At the GGA-PBEsol level, Co3 Fe5 Pt8 in Pm, #6 shows a density of states within about 0.4 eV of the Fermi energy of 0.879 states/eV per atom, a DOS spin polarization near E$_{F}$ of -43.22 % and a largest single-site spin moment (m$_{max}$) of 3.015 μB.
At the r2SCAN meta-GGA level, the point defect $\mathrm{Sb_{Bi}}$ in Bi1 C1 Ge1 Sc4 in P2$_{1}$/m, #11 (1 out of 4) shows a cell parameter a of 6.240 Å, a unit cell dimension b of 6.253 Å, a cell length c of 7.922 Å, a mean distance between the dopant and its 9 nearest neighbours of 3.058 Å and a ΔV/V (per-atom volumes) of -0.548 %.